DFT results

bare (0001) face of ruthenium, reaction Hf(NMe2)4 → Hf(NMe2)3* + NMe2* (Hf(NMe2)4 = tetrakis(dimethylamido)hafnium) at a full inhibitor layer of methoxytrimethylsilane (bound by SiMe3(OMe) → SiC4H11O* + ½ H2; 2.5 per nm²), lateral cell area 1.57 nm², under 10 Pa of gas | transition-state theory on rev-vdW-DF2//r2SCAN+rVV10 (remark: not checked against measurements; from a constrained structure, not a true saddle; the inhibitors move aside, over an unknown barrier; the product can fall back, so it assumes a further step that takes 1 s; with estimated vibrations) | lg(r_net / s⁻¹) per site, competing pathways excluded, T = 150 °C -20.7 | lg(r_net / s⁻¹) per site, competing pathways excluded, T = 250 °C -20.6 | lg(r_net / s⁻¹) per site, competing pathways excluded, T = 350 °C -20.4
Si(100)-(2×1) with two Cl per dimer, one on each dimer atom, reaction Cl* + BuSH → SBu* + HCl (BuSH = butanethiol), lateral cell area 1.18 nm², under 10 Pa of gas | transition-state theory on HSE06-D3(BJ)//r2SCAN+rVV10 (remark: r2SCAN+rVV10 missed its lab check on sticking probabilities; the saddle covers only part of the step) | lg(r_net / s⁻¹) per site, competing pathways excluded, T = 150 °C -5.9 | lg(r_net / s⁻¹) per site, competing pathways excluded, T = 250 °C -5.0 | lg(r_net / s⁻¹) per site, competing pathways excluded, T = 350 °C -4.4 | lg(r_net / s⁻¹) per site, competing pathways excluded, T = 450 °C -4.0
hydroxylated monoclinic ZrO2(-111), with 4.5 bridging OH per nm², reaction HfCpCl3 → Hf(C5H5)Cl2* + Cl* (HfCpCl3 = trichloro(cyclopentadienyl)hafnium), 1.33 nm² cell, gas at 10 Pa | transition-state theory on r2SCAN+rVV10 (remark: this method missed its lab check on sticking probabilities; includes a rearrangement of the surface; the product can fall back, so it assumes a further step that takes 1 s) | lg(r_net / s⁻¹) per site, competing pathways excluded, T = 150 °C 2.1 | lg(r_net / s⁻¹) per site, competing pathways excluded, T = 250 °C 1.7 | lg(r_net / s⁻¹) per site, competing pathways excluded, T = 350 °C 1.3 | lg(r_net / s⁻¹) per site, competing pathways excluded, T = 450 °C 1.0
amorphous SiO2 with 4.1 OH per nm², reaction Ru(tmm)(CO)3 → Ru(tmm)(CO)2* + CO (Ru(tmm)(CO)3 = tricarbonyl(trimethylenemethane)ruthenium) at a full inhibitor layer of (dimethylamino)trimethylsilane (bound by SiMe3(NMe2) + H* → SiC3H9* + C2H7N; 2.8 per nm²), less one molecule per cell,, 1.45 nm² cell, gas at 10 Pa | transition-state theory on r2SCAN+rVV10 (remark: not checked against measurements; one patch of a glass that a learned potential made; the slab has a lower form; with estimated vibrations) | lg(r_net / s⁻¹) per site, competing pathways excluded, T = 150 °C -17.3 | lg(r_net / s⁻¹) per site, competing pathways excluded, T = 250 °C -14.3 | lg(r_net / s⁻¹) per site, competing pathways excluded, T = 350 °C -12.3
a-HfO2 (6.7 OH/nm²), reaction O-H* + HfCp2Cl2 → O-Hf(C5H5)2Cl* + HCl (HfCp2Cl2 = dichlorobis(cyclopentadienyl)hafnium) at a full inhibitor layer of acetylacetone (enol) (bound by Hacac + OH* → C5H7O2* + H2O; 3.3 per nm²), lateral cell area 1.19 nm², under 10 Pa of gas | transition-state theory on HSE06-D3(BJ)//r2SCAN+rVV10 (remark: not checked against measurements; from a constrained structure, not a true saddle; one patch of a glass that a learned potential made; the final products' energy is unknown; with estimated vibrations) | lg(r_net / s⁻¹) per site, competing pathways excluded, T = 150 °C -34.5 | lg(r_net / s⁻¹) per site, competing pathways excluded, T = 250 °C -28.0 | lg(r_net / s⁻¹) per site, competing pathways excluded, T = 350 °C -23.6
amorphous Al2O3 with 7.2 OH per nm², reaction CH3S* + H2 → MeSH + H* at a full inhibitor layer of methanethiol (bound by MeSH + OH* → CH3S* + H2O; 4.5 per nm²), 1.11 nm² cell, gas at 10 Pa | transition-state theory on HSE06-D3(BJ)//r2SCAN+rVV10 (remark: r2SCAN+rVV10 missed its lab check on layers' densities and losses; one patch of a glass that a learned potential made; the slab has a lower form) | lg(r_net / s⁻¹) per site, competing pathways excluded, T = 150 °C -15.2 | lg(r_net / s⁻¹) per site, competing pathways excluded, T = 250 °C -11.9 | lg(r_net / s⁻¹) per site, competing pathways excluded, T = 350 °C -9.5 | lg(r_net / s⁻¹) per site, competing pathways excluded, T = 450 °C -7.9
bare (110) face of molybdenum, reaction MoO2Cl2 → MoO2Cl2* (between the inhibitors) at a full inhibitor layer of ethanethiol (bound by EtSH → C2H5S* + ½ H2; 5.9 per nm²), less one molecule per cell,, lateral cell area 1.54 nm², under 10 Pa of gas | transition-state theory on optB88-vdW//r2SCAN+rVV10 (remark: not checked against measurements; from a constrained structure, not a true saddle; the adsorbed precursor is ionized, so this holds only at about one per cell; the top may be a constrained point on the way into the layer; with estimated vibrations) | lg(r_net / s⁻¹) per site, competing pathways excluded, T = 250 °C 4.2 | lg(r_net / s⁻¹) per site, competing pathways excluded, T = 400 °C 4.2 | lg(r_net / s⁻¹) per site, competing pathways excluded, T = 550 °C 4.1
TiN(111) surface with a full O monolayer at bulk-continuation N sites, one in three O present as O-H, reaction H2 → H* + H*, lateral cell area 0.93 nm², under 10 Pa of gas | transition-state theory on optB88-vdW//r2SCAN+rVV10 (remark: r2SCAN+rVV10 missed its lab check on barriers; the product can fall back, so it assumes a further step that takes 1 s; with estimated vibrations) | lg(r_net / s⁻¹) per site, competing pathways excluded, T = 150 °C -29.1 | lg(r_net / s⁻¹) per site, competing pathways excluded, T = 250 °C -23.0 | lg(r_net / s⁻¹) per site, competing pathways excluded, T = 350 °C -20.7 | lg(r_net / s⁻¹) per site, competing pathways excluded, T = 450 °C -19.2
native copper oxide modeled as Cu2O(100) with 5.6 bridging OH nm⁻², reaction HfCp(OMe)3 → Hf(C5H5)(OMe)2* + OMe* (with one of the surface's OH pulled off it and onto the Hf, so that the unit has no bond to the surface; HfCp(OMe)3 = (cyclopentadienyl)trimethoxohafnium), lateral cell area 1.43 nm², under 10 Pa of gas | transition-state theory on r2SCAN+rVV10 (remark: this method missed its lab check on sticking probabilities; a product has no bond to the surface, and might desorb; the product can fall back, so it assumes a further step that takes 1 s; with estimated vibrations) | lg(r_net / s⁻¹) per site, competing pathways excluded, T = 150 °C -2.1 | lg(r_net / s⁻¹) per site, competing pathways excluded, T = 250 °C -5.0 | lg(r_net / s⁻¹) per site, competing pathways excluded, T = 350 °C -7.0 | lg(r_net / s⁻¹) per site, competing pathways excluded, T = 450 °C -8.4
bare (111) face of copper, reaction HfCp(NMe2)3 → C11H22HfN3* + H* (by C-H scission; HfCp(NMe2)3 = (cyclopentadienyl)tris(dimethylamido)hafnium) at a full inhibitor layer of 1,2,4-triazole (bound by triazole → C2H2N3* + ½ H2; 5.4 per nm²), less one molecule per cell,, lateral cell area 1.48 nm², under 10 Pa of gas | transition-state theory on rev-vdW-DF2//r2SCAN+rVV10 (remark: not checked against measurements; assumes that the H is carried off; the inhibitors move aside, over an unknown barrier; with estimated vibrations) | lg(r_net / s⁻¹) per site, competing pathways excluded, T = 150 °C 2.6 | lg(r_net / s⁻¹) per site, competing pathways excluded, T = 250 °C 1.6 | lg(r_net / s⁻¹) per site, competing pathways excluded, T = 350 °C 1.0
bare (110) face of tungsten, reaction [S]* + Si2Cl6 → Cl* + [S]Si(SiCl3)Cl2* at a full inhibitor layer of butanethiol (bound by BuSH → C4H9* + S* + ½ H2; 2.7 per nm²), lateral cell area 1.48 nm², under 10 Pa of gas | transition-state theory on optB88-vdW//r2SCAN+rVV10 (remark: not checked against measurements; an unconfirmed saddle; the product can fall back, so it assumes a further step that takes 1 s; the separated products may be too high; with estimated vibrations) | lg(r_net / s⁻¹) per site, competing pathways excluded, T = 250 °C -11.7 | lg(r_net / s⁻¹) per site, competing pathways excluded, T = 400 °C -12.3 | lg(r_net / s⁻¹) per site, competing pathways excluded, T = 550 °C -12.6
amorphous Si3N4 with 4.3 NH2 and 4.3 NH per nm², reaction [C2F3O2]* + MoO2Cl2 → Cl* + [C2F3O2]MoO2Cl at a full inhibitor layer of CF3COOH (bound by CF3COOH + NH2* → C2O2F3* + NH3; 3.4 per nm²), less one molecule per cell,, 1.16 nm² cell, gas at 10 Pa | transition-state theory on r2SCAN+rVV10 (remark: not checked against measurements; its edge-sharing tetrahedra may be unusually reactive; one patch of a glass that a learned potential made; the slab has a lower form; with estimated vibrations) | lg(r_net / s⁻¹) per site, competing pathways excluded, T = 250 °C -10.8 | lg(r_net / s⁻¹) per site, competing pathways excluded, T = 400 °C -8.6 | lg(r_net / s⁻¹) per site, competing pathways excluded, T = 550 °C -7.1
bare C54-TiSi2(001), reaction MoO2Cl2 → MoOCl2* + O* at a full inhibitor layer of butanal (bound by butanal → C4H7O* + H*; 3.8 per nm²), 1.57 nm² cell, gas at 10 Pa | transition-state theory on rev-vdW-DF2//r2SCAN+rVV10 (remark: not checked against measurements; other bonds change too; the inhibitors move aside, over an unknown barrier; the product can fall back, so it assumes a further step that takes 1 s; the slab has a lower form; with estimated vibrations) | lg(r_net / s⁻¹) per site, competing pathways excluded, T = 250 °C 4.2 | lg(r_net / s⁻¹) per site, competing pathways excluded, T = 400 °C 1.4 | lg(r_net / s⁻¹) per site, competing pathways excluded, T = 550 °C -1.4